Calculated properties

Crystal	Space group	Method	Computed band gap [eV]
CuGaHg2S4	I-4	HISS	1.58
HgMg2Te5Zn2	R3m	PBEsol+U	0.61